Calculated properties

Compound  System  Functional  Remark  Result
surface Si vacancy on Si-terminated MoSi2(112) (C11b phase)  lowest-energy surface reconstruction found within the (1×1) cell  RPBE + transition-state theory with r2SCAN vibrations  the same calculation in r2SCAN missed its lab check on pure metals' adatoms; may depend on the cell's size; this form of the face wouldn't be stable in equilibrium  log10 of the single-defect diffusivity in the [11-1] direction in cm² s⁻¹ at 300 °C -9.6
the Si vacancy on Si-terminated MnP-type PdSi(001)  ideal cut, lowest-energy termination  r2SCAN + transition-state theory with r2SCAN vibrations  this method missed its lab check on pure metals' adatoms; its lowest form is 2 × Si vacancy plus Si adatom; a lower path may exist; a lower form of the defect may exist; may depend on the cell's size; may not be converged with the cell's size; this ideal face wouldn't be stable in equilibrium  log10 of the single-defect diffusivity in the [010] direction in cm² s⁻¹ at 300 °C -10.7